Simulation summary

According to r2SCAN+U, orthorhombic NaCu3O2 [Ibam, orthorhombic] has a ρ of 5.33 g/cm^3 and a decomposition energy (negative if stable) of 29 meV per atom.
According to r2SCAN meta-GGA, hexagonal HfPdGa [P-62m, hexagonal] has a ρ of 11.54 g/cm^3, a decomposition energy (negative if stable) of 11 meV per atom, a cohesive energy of the solid of 5.20 eV atom⁻¹ and a D(EF) of 0.26 per eV per atom.